r2SCAN meta-GGA run on SrMg2InO in P4/mmm finished: density = 4.313 g/cm³, mean distance to the nearest neighbour = 2.502 Å, lattice constant a = 4.537 Å, lattice constant c = 4.994 Å, mean distance from Sr to its 2 nearest neighbours = 2.497 Å